{"compound": "bare α-Al2O3(0001)", "system": "surface Al atom (bonded to 3 O, and to Cl of the adsorbate; 0.5 Å above the adsorbate-free surface's top heavy atom) beside the adsorbed product of the step SiMe3Cl → SiMe3* + Cl*, coverage 0.73 per nm²", "method": "HSE06 ΔSCF on r2SCAN+rVV10 geometries", "remark": "its lab check passed, but had no case like this; its calibration, in a metal, may not carry over; the product may have lower forms", "Al 2p3/2 binding energy (referenced to the vacuum level of the adsorbate-free surface, calibrated to one measured line) [eV]": 77.82}
{"compound": "bare AlN(10-10)", "system": "surface Al atom (bonded to 3 N, and to Cl of the adsorbate; level with the adsorbate-free surface's top heavy atom; one of 2 alike) beside intact adsorbed AlCl3, coverage 1.08 per nm²", "method": "PBEsol ΔSCF on r2SCAN+rVV10 geometries", "remark": "its lab check passed, but had no case like this; its calibration, in a metal, may not carry over; at best metastable, as a reacted form is lower", "Al 2p3/2 binding energy (referenced to the vacuum level of the adsorbate-free surface, calibrated to one measured line) [eV]": 77.95}
{"compound": "bare (110) face of RuAl", "system": "surface Al atom (bonded to 6 Ru and 3 Al, and to C and S of the adsorbate; 0.2 Å below the adsorbate-free surface's top heavy atom) beside reacted thiophene (rearranged), adsorbed at an areal density of 1.00/nm²", "method": "RPBE ΔSCF on r2SCAN+rVV10 geometries", "remark": "its lab check passed, but had no case like this; its calibration, in a metal, may not carry over; other products may be lower", "Al 2p3/2 BE (vs. EF, one-point calibration to experiment) [eV]": 72.23}
{"compound": "clean (111) surface of aluminum", "system": "surface Al atom (bonded to 9 Al, and to Zn of the adsorbate; 0.1 Å above the adsorbate-free surface's top heavy atom; one of 3 alike) beside reacted ZnEt2 (split into C2H5Zn (on Al) and C2H5 (on Al)), adsorbed at an areal density of 0.91/nm²", "method": "r2SCAN ΔSCF on r2SCAN+rVV10 geometries", "remark": "its lab check passed, but had no case like this; other products may be lower", "Al 2p3/2 BE (vs. EF, one-point calibration to experiment) [eV]": 72.50, "binding energy offset of the aluminum 2p3/2 photoemission peak from the substrate's own peak [eV]": -0.15, "initial-state contribution to the Al 2p3/2 core-level shift relative to the substrate peak [eV]": -0.10, "core-hole screening contribution to the Al 2p3/2 BE shift relative to the substrate signal [eV]": -0.05}